Compound	System	Method	Remark	ε(+5/+4) − E_VBM, a-In₂O₃ [eV]	ε(+4/+3) − E_VBM, a-In₂O₃ [eV]
an O vacancy with added NH near the interface of amorphous HfO2 on amorphous In2O3	1.0 Å into the amorphous HfO2 from interface 1	TASK	one site in one model; a metastable level in HSE06; the passivant doesn't stay bonded at the defect; the defect moves or rebonds away from this site; a nearby site is lower; a lower state of another sort isn't counted; includes a wider rearrangement of the stack; its depth differs with its charge; the same calculation in HSE06 missed its lab check	1.34	1.22